Computed values

Ti₆CO₂ in P3̄1m, B replacing O (B_O), on 1 of 6 sublattice sites by LAK -> density of states within about 0.4 eV of the Fermi level 0.729 states/eV per atom
CoPd₄ in C2/m by r2SCAN+rVV10 (remark: doubtful: the cells may be in different spin or electronic states, so their differences needn't come from the stated change) -> density of states within about 0.4 eV of the Fermi level 1.108 states/eV per atom